Simulation summary

chlorine-on-oxygen substitutional defect in amorphous indium-gallium-zinc oxide (In:Ga:Zn molar ratio of 2:2:1), O site, pre-defect bonds 1.82/1.86 Å to Ga and 1.95 Å to Zn, E_F = E_C, vs. ½Cl2 and ½O2 / r2SCAN meta-GGA (remark: a learned potential made the glass; not checked against measurements; one site in one model; includes a lasting rearrangement of the glass) / formation energy in charge state -1 3.22 eV
Ti(C2H4)Cl3 on Al-terminated Al3Ti(110) / r²SCAN+rVV10//rev-vdW-DF2 (remark: the same calculation in rev-vdW-DF2 missed its lab check) / E_form using solid Ti and CH4, HCl and H2 gases as references -4.12 eV
interstitial Cl in a non-crystalline In-Ga-Zn mixed oxide (In:Ga:Zn = 1:3:6 by moles of metal), relative to ½Cl2 with E_F at the conduction band minimum, for a site whose q = -1 configuration is chloride, Cl bridging two Zn atoms at 2.37 and 2.38 Å / DD-PBE0 (remark: a learned potential made the glass; not checked against measurements; one site in one model) / formation energy in charge state -1 -1.81 eV
interstitial H near the interface of amorphous Al2O3 on amorphous InGaZn4O7, 1.1 Å into the amorphous Al2O3 from interface 1, bonded to 1 O at charge +1, bonded to 1 Ga + 1 Zn at charge -1, Fermi level at the VBM of amorphous InGaZn4O7, against H2 molecules / HISS (remark: one site in one model; its depth differs with its charge; not checked against measurements) / defect formation energy in charge state -1 4.70 eV
CH3CNHCH2 adsorbed on Ru(0001) / optB88-vdW//rev-vdW-DF2 (remark: the same calculation in rev-vdW-DF2 missed its lab check) / ΔE_f (vs. CH4(g), NH3(g), H2(g)) 2.23 eV
NiCp adsorbed on Al/Ni-terminated NiAl(110) precovered with 3.2 I per nm², slab area 0.94 × 10⁻¹⁴ cm² per cell / optB88-vdW//rev-vdW-DF2 (remark: the same calculation in rev-vdW-DF2 missed its lab check on clean surfaces) / E_form (ref. Ni(s), CH4(g), H2(g)) 4.73 eV / adsorption energy relative to that on the clean surface (positive = destabilized) -0.20 eV
Ti(cyclo[CCHCHCHCH]) adsorbed on N/Ti-terminated TiN(100) / r²SCAN+rVV10//rev-vdW-DF2 (remark: the same calculation in rev-vdW-DF2 missed its lab check) / E_form (ref. Ti(s), CH4(g), H2(g)) 6.28 eV
interstitial H near the Ge(001)/GeO2 interface, 3.7 Å into the amorphous GeO2 from interface 1, bonded to 1 O at charge +1, bonded to 1 O at charge -1, Fermi level at the VBM of Ge, against H2 molecules / HISS (remark: one site in one model; the H stays a proton, with its electrons on the stack's own atoms; not checked against measurements) / defect formation energy in charge state 0 0.81 eV / defect formation energy in charge state -1 1.76 eV
amorphous indium gallium oxide (1:1 In:Ga) with one O replaced by F, site average, E_F at the conduction-band edge, referenced to ½F2 and ½O2 / HSE06 hybrid DFT (remark: a learned potential made the glass; not checked against measurements; some sites trap no further electrons; some of its traps are shallow in r2SCAN, and may ionise in a larger cell) / formation energy in charge state -1 0.87 eV
CHCO adsorbed on Mo(321) / rev-vdW-DF2 (remark: this method missed its lab check) / ΔE_f (vs. CH4(g), H2O(g), H2(g)) 0.94 eV
SiO2/Si(111) interface with a nearby oxygen vacancy, depth 3.8 Å in a-SiO2 from interface 2, site with 2 Si bonds, Fermi level at the Si valence-band maximum, referenced to O2 molecules / HISS (remark: one site in one model; not checked against measurements) / defect formation energy in charge state +2 7.34 eV / defect formation energy in charge state +1 7.82 eV / defect formation energy in charge state 0 6.48 eV
CCHCHCHCO adsorbed on the Pt(111) surface / optB88-vdW//rev-vdW-DF2 (remark: the same calculation in rev-vdW-DF2 missed its lab check) / ΔE_f (vs. CH4(g), H2O(g), H2(g)) 5.52 eV
Si vacancy (V_Si) near the interface of a coherent Si0.5Ge0.5 film on Si(001), 2.0 Å into the Si from interface 1, at a site bonded to 4 Si, Fermi level at the VBM of Si0.5Ge0.5, against Si / r2SCAN meta-GGA (remark: one site in one model; not checked against measurements) / defect formation energy in charge state -2 4.02 eV
Al(acac) adsorbed on Rh(211), acac: acetylacetonate / r²SCAN+rVV10//rev-vdW-DF2 (remark: the same calculation in rev-vdW-DF2 missed its lab check; the slab's lower magnetic state isn't used) / E_form using solid Al and CH4, H2O and H2 gases as references 0.89 eV
Si vacancy (V_Si) near the interface of a coherent Si0.75Ge0.25 film on Si(001), 3.4 Å into the Si0.75Ge0.25 from interface 1, at a site bonded to 4 Si, Fermi level at the VBM of Si0.75Ge0.25, against Si / r2SCAN meta-GGA (remark: one site in one model; a nearby site is lower; a lower state of another sort isn't counted; not checked against measurements) / defect formation energy in charge state 0 3.71 eV / defect formation energy in charge state -1 4.12 eV
adsorbed SiClF2 on Co/Si-terminated CoSi2(110) / optB88-vdW//rev-vdW-DF2 (remark: the same calculation in rev-vdW-DF2 missed its lab check) / formation energy relative to HF(g), SiH4(g), HCl(g) and H2(g) -4.36 eV
tantalum carbide [Fm-3m], neutral tantalum vacancy (V(Ta)), rich limits from the elemental reference phases or the onset of spontaneous vacancy formation, neglecting secondary compound phases / r2SCAN meta-GGA (remark: not checked against measurements) / formation energy in the Ta-rich limit 2.62 eV / formation energy in the C-rich limit 1.99 eV
Ti(CH3NCH2)(N(CH3)2)3 adsorbed on Si-terminated C54-TiSi2(111) / r²SCAN+rVV10//rev-vdW-DF2 (remark: the same calculation in rev-vdW-DF2 missed its lab check) / E_form using solid Ti and CH4, NH3 and H2 gases as references 5.30 eV
interstitial O in loosely packed, low-density amorphous InGaZnO4 (5.24 g/cm³), at a site where it rests at charge 0 as a peroxide ion, with O bonded to Zn at 2.11 Å, In at 2.21 Å, and O bonded to Ga at 1.90 Å, In at 2.25 Å, Fermi level at the conduction band minimum, against ½O2 / HISS (remark: a learned potential made the glass; not checked against measurements, and a related check on crystals missed; a single hole may be bound too weakly; one site in one model) / formation energy in charge state -1 -0.18 eV
CNC(CH3)NCO adsorbed on the Ir(111) surface / rev-vdW-DF2 (remark: this method missed its lab check) / formation energy relative to CH4(g), NH3(g), H2O(g) and H2(g) 4.84 eV
Mo((CH3)3CN)2(HN(CH3)2)N adsorbed on Mo/N-terminated β-Mo2N(001) / RPBE//rev-vdW-DF2 (remark: the same calculation in rev-vdW-DF2 missed its lab check; the program warned about an electronic state) / E_form using solid Mo and CH4, NH3 and H2 gases as references 10.03 eV
nitrogen-on-oxygen substitutional defect in amorphous indium-gallium-zinc oxide (In:Ga:Zn molar ratio of 1:4:1), O site, d(Ga–O) = 1.83, 1.92, 2.15 Å in the defect-free cell, E_F = E_CBM, chemical potentials from ½N2 and ½O2 / r2SCAN meta-GGA (remark: a learned potential made the glass; not checked against measurements, and a related check on crystals missed; one site in one model; includes a lasting rearrangement of the glass) / formation energy in charge state +1 5.44 eV
Mo(CH3NCH2)(N(CH3)2) adsorbed on Si-terminated hexagonal MoSi2(10-11) / rev-vdW-DF2 (remark: this method missed its lab check) / E_form using solid Mo and CH4, NH3 and H2 gases as references 2.90 eV
interstitial Cl in amorphous In-Zn oxide (In:Zn = 5:1), at a site where it rests at charge -1 as a chloride ion, with Cl bonded to In at 2.56 Å, In at 2.76 Å, In at 2.94 Å, Fermi level at the conduction band minimum, against ½Cl2 / r2SCAN meta-GGA (remark: a learned potential made the glass; not checked against measurements; one site in one model) / formation energy in charge state -1 -0.63 eV
self-trapped-hole peroxide center with net charge +2 in amorphous Ga-Zn mixed oxide ([Ga]:[Zn] = 1:1), within a few Å of an O site at the valence band maximum, originally coordinated to three Zn atoms at 1.90, 1.91 and 1.93 Å, Fermi level at the CBM, referenced to the defect-free film / DD-PBE0 (remark: a learned potential made the glass; not checked against measurements, and a related check on crystals missed; one site in one model) / formation energy in charge state +2 5.52 eV
interstitial Cl in a non-crystalline In-Ga-Zn mixed oxide (In:Ga:Zn = 4:1:1 by moles of metal), where at net charge -1 it sits as a chloride ion forming 2.59 Å, 2.72 Å and 2.72 Å Cl–In bonds, electron chemical potential at the CBM, referred to (1/2)Cl2 / DD-PBE0 (remark: a learned potential made the glass; not checked against measurements; one site in one model) / formation energy in charge state -1 -0.80 eV
self-trapped-hole peroxide center with net charge +2 in amorphous In-Ga mixed oxide ([In]:[Ga] = 1:5), on atoms up to a few Å from a valence-band-edge O atom initially bound to Ga at 1.81 and 1.98 Å and to In at 2.07 Å, Fermi energy at the conduction band edge, with respect to the perfect film / HISS (remark: a learned potential made the glass; not checked against measurements, and a related check on crystals missed; one site in one model) / formation energy in charge state +2 5.53 eV
Ta(N(CH3)2)4N adsorbed on N-terminated ε-TaN(10-11) / RPBE//rev-vdW-DF2 (remark: the same calculation in rev-vdW-DF2 missed its lab check; some starts fell apart, so it may be short-lived) / E_form using solid Ta and CH4, NH3 and H2 gases as references 7.43 eV
Ga vacancy near the interface of Al2O3 on GaN(0001), 3.4 Å into the GaN from interface 1, the Ga face, (0001), of GaN against Al2O3, at a site bonded to 4 N, Fermi level at the VBM of GaN, against α-Ga / r2SCAN meta-GGA (remark: one site in one model; not checked against measurements) / defect formation energy in charge state 0 7.40 eV / defect formation energy in charge state -1 8.47 eV / defect formation energy in charge state -2 9.81 eV
CHC adsorbed on Co/Si-terminated CoSi(100) precovered with 12.8 Si per nm², 1.17 nm² cell / rev-vdW-DF2 (remark: this method missed its lab check on clean surfaces) / formation energy relative to CH4(g) and H2(g) 3.23 eV / adsorption energy relative to that on the clean surface (positive = destabilized) -0.03 eV
CF3C(O)CC(O)O adsorbed on Cu(111) / optB88-vdW//rev-vdW-DF2 (remark: the same calculation in rev-vdW-DF2 missed its lab check) / formation energy relative to H2O(g), CH4(g), HF(g) and H2(g) 7.99 eV
amorphous indium zinc oxide (1:2 In:Zn) with one O replaced by F, at an O site originally bonded to Zn at 1.93 Å, Zn at 2.07 Å, Zn at 2.07 Å, Zn at 2.15 Å, Zn at 2.16 Å, Fermi level at the conduction band minimum, against ½F2 and ½O2 / DD-PBE0 (remark: a learned potential made the glass; not checked against measurements; one site in one model) / formation energy in charge state +1 -0.80 eV